Simulation summary

self-standing CeO2(111) film of 5 cationic layers derived from the bulk Fm-3m fluorite structure, with 1 × (O replaced by 2 Cl) on each face per 51 Å² cell by one-shot HSE06 on r2SCAN+rVV10 orbitals and geometries (remark: not checked against measurements; one-shot gaps come out too wide in this compound; the k-mesh can miss a band edge) → electron affinity measured from the bulk E_C to the mean of the two surface vacuum levels 4.20 eV
ZnO (P63mc) with B on 1.39% of the Zn sites (5.9×10²⁰ cm⁻³), periodic array of neutral dopants, at the undoped r2SCAN lattice, no spin-orbit coupling by LAK on r2SCAN geometries (remark: the same calculation in HSE06 missed its lab check) → calculated bandgap shift upon doping, measured between the host-like band edges -0.016 eV
amorphous mixed oxide of indium, gallium and zinc in the atomic proportions 2:3:1, In atom (bonded to 5 O; 3.93 Å from the defect) at interstitial H (charge -1; as a hydroxyl; nearest metals Ga at 2.4 Å, Ga at 2.5 Å, In at 2.6 Å, Ga at 2.8 Å and In at 3.2 Å) by DFT-r2SCAN (remark: not checked against measurements; a learned potential made the glass; the structure isn't a minimum in HSE06; metals trap two of the electrons, and in HSE06 such forms are almost never as stable as charge +1; without the cell's charged background, about 0.2 eV higher per unit of positive charge; with the core hole its sign may differ) → initial-state In 1s core-level binding energy shift relative to the In average in the defect-free film 0.26 eV, initial-state chemical shift of the In 1s XPS binding energy from the same atom's defect-free value 0.01 eV
dissociation of adsorbed C2H4 into CH2CH* and H* on Al-terminated Ni2Al3(10-11) by r2SCAN+rVV10//rev-vdW-DF2 (remark: the same calculation in rev-vdW-DF2 missed its lab check) → forward barrier E_a,fwd, referenced to the adsorbed reactant 1.41 eV, energy of the activated complex relative to the reactant in the gas phase -0.36 eV
amorphous mixed oxide of indium, gallium and zinc in the atomic proportions 2:1:3, O atom (neighbours Zn at 1.98 Å (which has 4 O), In at 2.05 Å (4 O), In at 2.22 Å (6 O); 2.28 Å from the defect) at an O vacancy (charge +2; the missing O was bonded to 3 In and 1 Zn; nearest metals Zn at 2.1 Å, In at 2.2 Å, In at 2.4 Å, In at 2.6 Å and In at 3.5 Å), 1 eV broadening, energy scale calibrated to ZnO's measured peak by r2SCAN with a full core hole (remark: not checked against measurements; a learned potential made the glass; includes a lasting rearrangement of the glass) → O K-edge absorption cross section at the 1st of 4 peaks 0.84 Mb, σ_peak (O K-edge, 2nd of 4 peaks) 1.12 Mb, absolute height of the 3rd of 4 oxygen K-edge absorption peaks 0.59 Mb, O K-edge XAS peak cross-section (peak 4 of 4) 0.42 Mb
Mo in Im-3m, F-H pair (F off-centre on a vacant Mo site and interstitial H), 108-site supercell, 2.33 Å apart, sharing 2 host neighbours, F beside 5 Mo, H beside 4 Mo by RPBE on rescaled r2SCAN geometries (remark: not checked against measurements; may include binding to the vacancy beside F; the interaction reaches far, so further shells and periodic images may matter) → E_bind (> 0 attractive, < 0 repulsive) 0.278 eV
the aqueous cleavage of the Zn-O bond of Zn(OH)(H2O)2-OZn(OH)(H2O)2 (a cluster model of an oxide of In, Ga, Zn or Sn, such as IGZO or ITO) by H2SO4, 3 further explicit waters, etchant at 1 mol/L, its parts already together, a path on which the metal first binds the new group by r2SCAN-D4/SMD//B3LYP-D4 (remark: this method missed its lab check; the metal has fewer neighbors than in many solids, so may react far more easily than its film; the metal may hold too few waters; ωB97M-V's barriers on metals are below measured ones; forms with a further bridge, which can be much lower, were left out) → Gibbs free energy barrier at 25 °C (largest rise from the reactants or any preceding minimum) 26.2 kJ/mol, log10(k_Eyring/s⁻¹) per bond at 25 °C with 1 mol/L pre-associated etchant 8.2
m-hafnium dioxide, Nb dopant on a Hf site complexed with a La dopant on a Hf site, charge -1, spin 1/2, about C1 symmetry, nucleus: La with 7 O at 2.25 to 2.44 Å, part of the defect, 3.34 Å from the atom with the most spin by r2SCAN on HSE06 geometries (remark: hardly checked against measurements for such a metal; the isotropic part lacks core polarization) → ¹³⁹La isotropic hyperfine coupling constant -0.15 MHz, ¹³⁹La dipolar hyperfine term A_dip (A∥ = A_iso + 2A_dip) 0.46 MHz